First-principles data

Task: estimate the DFT-PBEsol result for Sn5Mg2Se3Te4 (Imm2).
Answer: enthalpy of formation -0.49 eV per atom

Q: What does PET-OMat-S (machine-learned potential) give for AgRhSi2 (P21/m)?
A: The enthalpy of formation is -0.24 eV per atom.